Simulation summary

When MoPt2Cu [Pmmm] is calculated with GGA-PBEsol, the lowest Γ-point phonon frequency excluding acoustic modes (imaginary reported as negative) is 97.02 1/cm. We ran GGA-PBEsol on V2B3 [Cmcm, orthorhombic] (biaxially strained by -2% in the (001) plane) and found that its lowest Γ-point phonon frequency excluding acoustic modes (imaginary reported as negative) is 209.5 1/cm. We ran SevenNet-l3i5 (machine-learned potential) on YSc2GaC [P4/mmm, tetragonal] and found that its lowest Γ-point phonon frequency excluding acoustic modes (imaginary reported as negative) is 74.67 1/cm. We ran vdW-DF3-opt1 on Ba2ZnSeO6 [Fm-3m, cubic] and found that its lowest Γ-point phonon frequency excluding acoustic modes (imaginary reported as negative) is 134.4 1/cm. We ran SevenNet-l3i5 (machine-learned potential) on Ni2CoGa [F-43m, cubic] and found that its lowest Γ-point phonon frequency excluding acoustic modes (imaginary reported as negative) is 179.9 1/cm. We ran PET-OMat-S (machine-learned potential) on Rb2TeO4 [I4/mmm, tetragonal] and found that its lowest Γ-point phonon frequency excluding acoustic modes (imaginary reported as negative) is 88.45 1/cm. We ran HSE on K2HgSnSe4 [I-42m, tetragonal] (biaxially strained by +3% in the (001) plane) and found that its lowest Γ-point phonon frequency excluding acoustic modes (imaginary reported as negative) is 37.01 1/cm. We ran GGA-PBEsol on K2HgF5 [P4/mmm, tetragonal] and found that its lowest Γ-point phonon frequency excluding acoustic modes (imaginary reported as negative) is -61.90 1/cm. We ran MACE-MPA-0 (machine-learned potential) on D022 VPd3 [I4/mmm] (+2% biaxial strain in the (001) plane, other dimensions held) and found that its lowest Γ-point phonon frequency excluding acoustic modes (imaginary reported as negative) is 89.10 1/cm. When NbTe [P-6m2, hexagonal] is calculated with GGA-PBEsol, the lowest Γ-point phonon frequency excluding acoustic modes (imaginary reported as negative) is 230.8 1/cm. When RbF2 [I4/mmm, tetragonal] ([100] axis strained uniaxially by +3%) is calculated with HSE, the lowest Γ-point phonon frequency excluding acoustic modes (imaginary reported as negative) is -31.73 1/cm. We ran r²SCAN+rVV10 on ScGeSbSe4 [R3m, rhombohedral] and found that its lowest Γ-point phonon frequency excluding acoustic modes (imaginary reported as negative) is 35.65 1/cm. When Ba3Ca3Bi2SbH3 [R32] (at 2 GPa) is calculated with MACE-MPA-0 (machine-learned potential), the lowest Γ-point phonon frequency excluding acoustic modes (imaginary reported as negative) is 34.84 1/cm. We ran r²SCAN on Al4Se3S2 [C2/m, monoclinic] and found that its lowest Γ-point phonon frequency excluding acoustic modes (imaginary reported as negative) is 100.8 1/cm. When ordered Ta0.25Nb0.75Mo [Pmmm, orthorhombic] ([010] axis strained uniaxially by -0.8%) is calculated with HSE, the lowest Γ-point phonon frequency excluding acoustic modes (imaginary reported as negative) is 85.82 1/cm. We ran MACE-MPA-0 (machine-learned potential) on BaSrPtI [P21/m, monoclinic] and found that its lowest Γ-point phonon frequency excluding acoustic modes (imaginary reported as negative) is 34.19 1/cm. We ran r²SCAN on Sn6SiO8 [F-43m] (at 5 GPa) and found that its lowest Γ-point phonon frequency excluding acoustic modes (imaginary reported as negative) is -79.62 1/cm. When SnZrCl6 [R-3] (-0.8% uniaxial strain along [0001]) is calculated with GGA-PBEsol, the lowest Γ-point phonon frequency excluding acoustic modes (imaginary reported as negative) is 51.34 1/cm. When rhombohedral Bi2Se3 ([11-20] axis strained uniaxially by -1.2%) is calculated with GFN1-xTB (tight binding), the lowest Γ-point phonon frequency excluding acoustic modes (imaginary reported as negative) is 46.14 1/cm. We ran PET-MAD-S 1.6 (machine-learned potential) on SrZnGaN [P4/nmm] and found that its lowest Γ-point phonon frequency excluding acoustic modes (imaginary reported as negative) is 77.19 1/cm. When ordered Cd0.75Zn0.25Se0.25Te0.75 [R3m, rhombohedral] (biaxially strained by -2.25% in the (10-10) plane) is calculated with HSE, the lowest Γ-point phonon frequency excluding acoustic modes (imaginary reported as negative) is 23.66 1/cm. When GeSb2S4 [R-3m] is calculated with DFT-LDA, the lowest Γ-point phonon frequency excluding acoustic modes (imaginary reported as negative) is 47.26 1/cm. When In3Al2Sb2As3 [R3m] (-2% uniaxial strain along [1-100]) is calculated with GGA-PBEsol, the lowest Γ-point phonon frequency excluding acoustic modes (imaginary reported as negative) is 26.90 1/cm. We ran GGA-PBEsol on Pd5Pb [C2/m] and found that its lowest Γ-point phonon frequency excluding acoustic modes (imaginary reported as negative) is 82.05 1/cm.